Simulation summary

PBEsol run on MnAu2Sn6 [Immm] finished: net moment = 0.29 μB/atom
HSE06 run on Pd4Au3, thin film exposing the (001) face, ~10 Å thick ({110} of the parent cubic lattice), outermost Pd replaced by Ni finished: net moment = 0.30 μB/atom
HSE12s run on Zr2CoS4 [Cm], (010) surface, 8.9 Å thick film finished: net moment = 0.22 μB/atom
v2-sregTM run on Ba2VO4 [Fmmm] (remark: doubtful: the result may owe much to the strain of another method's geometry) finished: net moment = 0.14 μB/atom
PBEsol run on Mn3Ni [I4/mmm], (100) surface, 8.7 Å thick film (remark: doubtful) finished: net moment = 0.57 μB/atom
PBEsol run on MgZr3Co2 [P4/mmm], (101) surface, 11.8 Å thick film finished: net moment = 0.16 μB/atom
OFR2 run on Cr4Fe5 [I4/mmm] finished: net moment = 1.15 μB/atom
r2SCAN run on VRuCoGa [F-43m], (110) surface, 4.1 Å thick film (remark: doubtful) finished: net moment = 0.05 μB/atom